| Compound | Symmetry | Case | measured | Method | Remark | Electron work function [eV] |
|---|---|---|---|---|---|---|
| (0 0 1) TiCr2Si6 surface | C222 | 12.7 Å film | - | LDA | doubtful | 4.65 |
| TiSi | - | film with its surfaces parallel to the (100) planes, about 7 Å thick, with Hf for the outermost Ti | - | optB86b-vdW | - | 3.83 |
| (1 0 0) TiCuAl2 surface | Pmn21 | 6.2 Å film | - | PBE | - | 4.37 |
| In | - | film with its surfaces parallel to the (111) planes, about 9 Å thick | - | PBE | - | 3.84 |
| Nb2STe3 | - | sheet | - | r²SCAN+rVV10 | doubtful | 5.14 |
| (1 0 0) LaRhSi3 surface | I4mm | 10.6 Å film | - | PBE | - | 3.95 |
| (1 1 0) Co surface | Fm-3m | 4.9 Å film | Co (fcc, Fm-3m): work function 5 eV | PBEsol | - | 4.49 |
| TaSnS2Se2 | Pm | nanosheet, 1 layer | - | PBE | doubtful | 5.38 |
| TiNbAlC | P-6m2 | (11-20) surface, 4.6 Å film | - | r2SCAN | - | 3.74 |
| WMo2S2Se4 | - | Va_{Mo}^{0} (next to 6 Se) in a sheet, 27-atom cell | - | PBE | - | 5.06 |
| HfSnSe2Te2 | Pm | nanosheet, 2 layers | - | PBE+D3(BJ) | doubtful | 5.33 |
| (11-20) WSiC2 surface | P3m1 | 7.7 Å film | - | r2SCAN | - | 4.61 |
| (0 0 1) W2MoSi6 surface | Immm | 9.7 Å film | - | PBE | - | 4.89 |
| (11-20) ZrMoN2 surface | P-6m2 | 8.9 Å film | - | PBEsol | - | 3.77 |
| (1 0 0) δ-Ni2Si surface | - | 7.4 Å film | Ni2Si (Pnma): work function 4.94 eV | PBEsol | - | 4.75 |
| (1 1 1) CoPd3 surface | Pm-3m | 4.5 Å film | - | AM05 | - | 5.13 |